formula & case & method & remark & result \\
\hline
rocksalt ZnO with 1 Zn replaced by Be in a supercell of 16 formula units & SG R3m, relaxed to stress = 0, apc ≤ bpc ≤ cpc, 1 domain, 0 K, const. strain & DFT-LDA & not checked against measurements & large-signal εr (E ∥ c, ±1 MV/cm) 23.7; induced dipole moment per unit volume at 1 MV/cm along +c or −c, whichever is dielectrically stiffer 2.00 μC/cm²; stored energy density at 1 MV/cm along c (stiffer field polarity) 1.00 J/cm³; induced polarization at 1 MV/cm in the softer direction along the c axis 2.02 μC/cm²; stored energy density at 1 MV/cm along c (softer field polarity) 1.02 J/cm³ \\
(110) superlattice composed of the perovskites SrTiO₃ and SrZrO₃ & 1:3 cation-plane layering, stress-free cell, P21 symmetry, pc axes with a ≤ b, single domain at 0 K under fixed strain & DFT-LDA & not checked against measurements; the cell is polar, so this may be a frozen ferroelectric's response; omits the quantum motion that keeps real SrTiO3 non-polar & finite-field dielectric constant along the stacking direction between ±1 MV/cm 42.6; induced polarization perpendicular to the layers at E = 1 MV/cm 3.68 μC/cm²; stored energy density at an out-of-plane field of 1 MV/cm 1.82 J/cm³ \\